DFT results

Calculations on BeCd6Se5Te2 (space group R3m) with DFT-PBEsol yield a cell volume per atom of 28.2 Å³ per atom.
Calculations on Ga₅Ni₂Sr (space group Immm) with DFT (r2SCAN) yield a K0 of 80 GPa.
Calculations on WMoZrO₈ (space group Cm) with MGGAC yield a calculated smallest direct gap of 3.451 eV.
With r²SCAN+D3(BJ), we obtain for ScInSeTe2 (space group R-3m) a calculated band gap of 0.00 eV.
Calculations on MnAl (space group P4/mmm) (+3% uniaxial strain along [110]) with DFT-PBEsol yield a calculated band gap of 0.00 eV.
Calculations on Sr₂Ba₂Se₃Te (space group Pmmm) (-1% biaxial strain in the (001) plane) with DFT-PBEsol yield a cell volume per atom of 34.1 Å³ per atom.
With DFT-PBEsol, we obtain for Rh₂SrO₆ (space group P3̄1m) a polycrystalline transverse sound velocity of 2.637 km s⁻¹ and a Debye characteristic temperature from elastic data of 370.5 K.
Calculations on Al₂In₂B₃N₇ (space group Imm2) with TASK yield a calculated band gap of 2.38 eV.
Calculations on V2Pt6B (space group Fm-3m) with TPSS yield a magnetization M of 0.55 μ_B/atom.
With MACE-MPA-0 (machine-learned potential), we obtain for KRbTe₅ (space group Cm) a K0 of 13 GPa.
With hybrid DFT (HSE06), we obtain for CuBa₂P₂ (space group Cmc2₁) (+3% shear strain between [100] and [001]) (remark: doubtful: the run may have ended in a false, metastable or unconverged electronic or spin state) a density of states N(E) averaged over approximately EF ± 0.2 eV of 0.372 states/eV per atom.
With MACE-MPA-0 (machine-learned potential), we obtain for VTiNa₄F₁₀ (space group C2/m) (remark: without LO-TO splitting) a highest phonon wavenumber at q = 0 (without LO–TO splitting) of 516 1/cm.
With DFT (r2SCAN), we obtain for Ni₂CoHf₃Si₃ (space group P3m1) (+4.5% uniaxial strain along [0001]) a density of states N(E) averaged over approximately EF ± 0.2 eV of 0.604 states/eV per atom, an energy relative to the unstrained structure of 13.62 meV atom⁻¹ and a uniaxial stress (tension positive) of 5.276 GPa.
With hybrid DFT (HSE06), we obtain for Pb3O4 (space group P21/c) (on the lattice of Sn3O4) a calculated smallest direct gap of 2.923 eV.
With DFT-PBEsol, we obtain for WVS₃Se (space group P3m1) a calculated band gap of 0.00 eV.
With rSCAN, we obtain for W4AgRhAl6 (space group P-3m1) a density of states N(E) averaged over approximately EF ± 0.4 eV of 0.340 states/eV per atom.
Calculations on Sn₃GeN₂ (space group P6₃/mmc) with MACE-MPA-0 (machine-learned potential) (remark: without LO-TO splitting) yield a highest phonon wavenumber at q = 0 (without LO–TO splitting) of 418 1/cm.
With DFT (r2SCAN), we obtain for SnSc₃ (space group Pm3̄m) a refractive index at 589 nm of 3.046 and an Im(ñ) at 193 nm of 2.355.
Calculations on Ca₄BaTe₃Se₂ (space group Cm) with r²SCAN+D4 yield a directionally averaged hole effective mass (harmonic mean) of 0.416 mₑ.
Calculations on C₅H₁₃Cl₃N₂Zn (space group P2₁) with optB88-vdW yield a calculated smallest direct gap of 5.310 eV.
With hybrid DFT (HSE06), we obtain for ZnHgMg₃S₅ (space group R3m) a cell volume per atom of 22.7 Å³ per atom.
Calculations on TiNaPO₅ (space group C2/c) with SevenNet-0+D3(BJ) (machine-learned potential) (remark: without LO-TO splitting) yield a highest phonon wavenumber at q = 0 (without LO–TO splitting) of 1042 1/cm.
With HLE17, we obtain for Fr₃HCl₂ (space group P3̄m1) a CBM effective mass of 0.54 mₑ.
With MACE-MPA-0 (machine-learned potential), we obtain for Al₇Ni₅ (space group Amm2) a cell volume per atom of 13.1 Å³ per atom.